1. AlClI2* → AlI2* + Cl* on Al/Co-terminated CoAl(110) with 6.6 Cl/nm² preadsorbed, A = 0.91 nm²: optB88-vdW//rev-vdW-DF2 (remark: the same calculation in rev-vdW-DF2 missed its lab check on clean surfaces' barriers; the layer rearranges into a higher form than its reference, and a lower one may exist; the program warned about an electronic state; no saddle was found on the path) energy of the proposed path's top above the adsorbed reactant 0.64 eV
2. Al(CH3)Cl2(ads) → AlCl2(ads) + CH3(ads) on Co(0001): rev-vdW-DF2 (remark: this method missed its lab check; a bond is so stretched that an adsorbate may be little more than its pieces; the barrier may be far too high, as the path may not begin at the reactant's lowest pose; no saddle, as the path falls straight to the products) energy of the proposed path's top above the adsorbed reactant 0.34 eV
3. IrO3* → IrO2* + O* on Ir(100): rev-vdW-DF2 (remark: this method missed its lab check; no saddle, as the path falls straight to the products) energy of the proposed path's top above the adsorbed reactant 0.07 eV
4. splitting of surface-bound AlI3 into surface-bound AlI2 and I on the Al/Rh-terminated (110) face of RhAl already carrying 3.0 PF3 adsorbates per square nanometer, A = 1.01 nm²: RPBE//rev-vdW-DF2 (remark: a bond is so stretched that an adsorbate may be little more than its pieces; an adsorbed state may be short-lived; it may split as it lands; the layer rearranges into a higher form than its reference, and a lower one may exist; no saddle, as the path falls straight to the products) energy of the proposed path's top above the adsorbed reactant 0.17 eV
5. bond-breaking step RhCl(PF3)2* → Rh(PF3)2* + Cl* on boron-precovered rhodium (111), 23.5 B nm⁻², A = 1.57 nm²: optB88-vdW//rev-vdW-DF2 (remark: the same calculation in rev-vdW-DF2 missed its lab check on clean surfaces' barriers; the surface itself rearranges; a bond is so stretched that an adsorbate may be little more than its pieces; the layer rearranges into a higher form than its reference, and a lower one may exist; it may split as it lands; the layer has a lower arrangement that the search missed; the search may have missed a lower arrangement of the layer; no saddle, and the path may rise further) energy of the proposed path's top above the adsorbed reactant 0.16 eV
6. the reaction MoOCl4* → MoCl4* + O* on Mo(321) precovered with 16.2 B per nm², 1.11 nm² cell: r2SCAN+rVV10//rev-vdW-DF2 (remark: the same calculation in rev-vdW-DF2 missed its lab check on clean surfaces' barriers; it may split as it lands; the search may have missed a lower arrangement of the layer; the barrier may be far too high, as the top wasn't joined to the reactant; no saddle, as the path falls straight to the products) energy of the proposed path's top above the adsorbed reactant 0.48 eV
7. bond scission in Mo(PF3)2* to give Mo(PF3)* and PF3* on a β-Mo2N(001) slab terminated by Mo and N atoms: RPBE//rev-vdW-DF2 (remark: the barrier may be far too high, as the path may not begin at the reactant's lowest pose; no saddle, as the path falls straight to the products) energy of the proposed path's top above the adsorbed reactant 0.59 eV
8. reaction TiCpCl3* → Ti(cyclo[CCHCHCHCH])Cl3* + H* on Si-terminated C54-TiSi2(111) precovered with 8.8 Si per nm², A = 1.36 nm²: optB88-vdW//rev-vdW-DF2 (remark: the same calculation in rev-vdW-DF2 missed its lab check on clean surfaces' barriers; the barrier may be far too high, as the top wasn't joined to the reactant; no saddle, as the path falls straight to the products) energy of the proposed path's top above the adsorbed reactant 1.11 eV, energy of the proposed path's top relative to the gas-phase reactant 0.38 eV
9. CCCC(CF)O(ads) → CCCC(C)O(ads) + F(ads) on Al/Cu-terminated θ-CuAl2(101): rev-vdW-DF2 (remark: this method missed its lab check; the surface itself rearranges; the barrier may be far too high, as the top wasn't joined to the reactant; no saddle, as the path falls straight to the products) energy of the proposed path's top above the adsorbed reactant 0.69 eV
10. the reaction Ni(acac)2* → Ni(acac)* + acac* on Ni/Si-terminated NiSi(111) precovered with 3.9 I per nm², 1.54 nm² cell, acac: acetylacetonate: optB88-vdW//rev-vdW-DF2 (remark: the same calculation in rev-vdW-DF2 missed its lab check on clean surfaces' barriers; no saddle, and the path may rise further; DFT didn't follow the whole path) energy of the proposed path's top above the adsorbed reactant 0.25 eV, energy of the proposed path's top relative to the gas-phase reactant -1.96 eV
11. Al(C2H5)Cl2* splitting into AlCl2* and C2H5* on the (110) facet of D0₂₃-ZrAl3, Al-terminated: r2SCAN+rVV10//rev-vdW-DF2 (remark: the same calculation in rev-vdW-DF2 missed its lab check; no saddle was found on the path; the top lies below the separated reactants or products) energy of the proposed path's top above the adsorbed reactant 0.30 eV, energy of the proposed path's top relative to the gas-phase reactant -1.81 eV
12. surface reaction SiHCl_ads → SiH_ads + Cl_ads on Ti5Si3(0001), Si/Ti termination: RPBE//rev-vdW-DF2 (remark: the program warned about an electronic state; no saddle, and the path may rise further) energy of the proposed path's top above the adsorbed reactant 0.15 eV
13. surface reaction RuCl2(CO)3* → RuCl(CO)3* + Cl* on the (110) face of CsCl-type RuSi with mixed Ru–Si termination and 16.5 preadsorbed Ru per nm², A = 0.97 nm²: rev-vdW-DF2 (remark: this method missed its lab check on clean surfaces' barriers; the program warned about an electronic state; an adsorbed state may be short-lived; it may split as it lands; no saddle, as the path falls straight to the products; further bonds break past the saddle; the top lies below the separated reactants or products) energy of the proposed path's top above the adsorbed reactant -0.04 eV
14. reaction AlH3(N(CH3)3)* → AlH2(N(CH3)3)* + H* on Al/Sc-terminated Al3Sc(111) precovered with 3.0 (Cp) per nm², A = 2.03 nm²: r2SCAN+rVV10//rev-vdW-DF2 (remark: the same calculation in rev-vdW-DF2 missed its lab check on clean surfaces' barriers; the surface itself rearranges; may include a further rebuilding of the surface; no saddle, as the path falls straight to the products) energy of the proposed path's top above the adsorbed reactant 0.02 eV, energy of the proposed path's top relative to the gas-phase reactant -1.26 eV
15. SiH3CH3* → SiH2CH3* + H* step on Si-terminated t-MoSi2(112) at a CH3 precoverage of 6.5 nm⁻², A = 1.24 nm²: optB88-vdW//rev-vdW-DF2 (remark: the same calculation in rev-vdW-DF2 missed its lab check on clean surfaces' barriers; the surface itself rearranges; the layer rearranges into a lower form than its reference; the layer has a lower arrangement that the search missed; the barrier may be far too high, as the path may not begin at the reactant's lowest pose; counts from the reactant's rearranged layer; the top may be too high, as its layer is in a higher form than the reactant's; may include a further rebuilding of the surface; the barrier may be far too high, as the top wasn't joined to the reactant; no saddle, as the path falls straight to the products) energy of the proposed path's top above the adsorbed reactant 0.75 eV
16. reaction AlH2(acac)* → AlH2* + acac* on Al/Cu-terminated η2-CuAl(001) (axes b < c < a), acac: acetylacetonate: optB88-vdW//rev-vdW-DF2 (remark: the same calculation in rev-vdW-DF2 missed its lab check; no saddle was found on the path) energy of the proposed path's top above the adsorbed reactant 1.44 eV, energy of the proposed path's top relative to the gas-phase reactant -1.45 eV
17. Ta(CH3)3Cl2* scission to Ta(CH3)3Cl* + Cl* on Si-terminated TaSi2 (10-12) precovered by 7.9 Cl nm⁻², A = 1.53 nm²: RPBE//rev-vdW-DF2 (remark: the surface itself rearranges; the layer rearranges into a lower form than its reference; the layer has a lower arrangement that the search missed; counts from the reactant's rearranged layer; the top may be too high, as its layer is in a higher form than the reactant's; may include a further rebuilding of the surface; no saddle was found on the path; the reactant is unbound in this method, so this means little) energy of the proposed path's top above the adsorbed reactant 1.86 eV
18. the reaction Al(C2H5)3* → Al(C2H5)2* + C2H5* on Al/Ir-terminated IrAl(110) precovered with 15.6 Ir per nm², 1.02 nm² cell: r2SCAN+rVV10//rev-vdW-DF2 (remark: the same calculation in rev-vdW-DF2 missed its lab check on clean surfaces' barriers; a bond is so stretched that an adsorbate may be little more than its pieces; an adsorbed state may be short-lived; it may split as it lands; no saddle, as the path falls straight to the products) energy of the proposed path's top above the adsorbed reactant 0.03 eV
19. the reaction SiH2I2* → SiHI2* + H* on Si-terminated NbSi2(10-12) precovered with 6.5 Br per nm², 1.53 nm² cell: RPBE//rev-vdW-DF2 (remark: the surface itself rearranges; the layer rearranges into a higher form than its reference, and a lower one may exist; the barrier may be far too high, as the top wasn't joined to the reactant; no saddle, as the path falls straight to the products; the reactant is unbound in this method, so this means little) energy of the proposed path's top above the adsorbed reactant 2.21 eV
20. elementary step Al(N(CH3)2)(C5H4Et)* -> Al(N(CH3)2)* + C5H4Et* over Al/Ru-terminated RuAl(110): r2SCAN+rVV10//rev-vdW-DF2 (remark: the same calculation in rev-vdW-DF2 missed its lab check; an adsorbate's ring lies on the surface, and has nearly left its metal; the barrier may be far too high, as the top wasn't joined to the reactant; no saddle, as the path falls straight to the products; the slab's lower magnetic state isn't used) energy of the proposed path's top above the adsorbed reactant 0.16 eV
21. loss of one O atom from adsorbed MoO2Br to the surface, forming MoOBr* and O*, on Si-terminated Mo5Si3(110): optB88-vdW//rev-vdW-DF2 (remark: the same calculation in rev-vdW-DF2 missed its lab check; the barrier may be far too high, as the top wasn't joined to the reactant; no saddle, as the path falls straight to the products) energy of the proposed path's top above the adsorbed reactant 0.41 eV
22. the reaction AlCpI* → AlI* + (Cp)* on Al-terminated Ni2Al3(10-11): optB88-vdW//rev-vdW-DF2 (remark: the same calculation in rev-vdW-DF2 missed its lab check; the barrier may be far too high, as the top wasn't joined to the reactant; no saddle, as the path falls straight to the products) energy of the proposed path's top above the adsorbed reactant 0.27 eV
23. reaction Al(C2H5)2(Cp)* → Al(C2H5)2* + (Cp)* on Al-terminated NiAl(100): rev-vdW-DF2 (remark: this method missed its lab check; an adsorbate's ring lies on the surface, and has nearly left its metal; no saddle was found on the path) energy of the proposed path's top above the adsorbed reactant 0.23 eV
24. reaction AlH(CH3)2* → AlH(CH3)* + CH3* on Al-terminated γ-TiAl(110) precovered with 17.5 Al per nm², A = 1.37 nm²: RPBE//rev-vdW-DF2 (remark: an adsorbed state may be short-lived; the barrier may be far too high, as the top wasn't joined to the reactant; no saddle, as the path falls straight to the products) energy of the proposed path's top above the adsorbed reactant 0.53 eV